Simulation summary

Formula & Space group & Case & Method & Remark & Result \\
\hline
monoclinic hafnium oxide & - & N at an interstitial site, net spin 1 μB at charge +2 and 0 μB at charge +1 & HSE06 hybrid DFT & - & transition level above valence band (+2/+1) 2.01 eV; transition level below conduction band (+2/+1) 3.71 eV \\
IGZO & P2/m, no. 10 & complex of an In vacancy defect and H at an interstitial site, with its cations ordered, in its lowest form at each charge & DD-r2SCAN & not checked against measurements & transition level above valence band (-1/-2) 1.92 eV; pressure coefficient of the transition level's height above the valence band (-1/-2) -6 meV/GPa; pressure coefficient of the transition level's depth below the conduction band (-1/-2) 29 meV/GPa \\
gallium nitride & - & Sn atom occupying a Ga lattice site & DD-RSH-CAM + a hydrogenic model with r2SCAN's band mass & this method missed its lab check & transition level above valence band (+1/0) 3.61 eV; transition level below conduction band (+1/0) 0.03 eV \\
zinc blende silicon carbide & - & In atom occupying a Si lattice site & HSE06 hybrid DFT & may be too deep; a less sure level; not checked against measurements & transition level above valence band (0/-1) 0.53 eV; transition level below conduction band (0/-1) 1.69 eV \\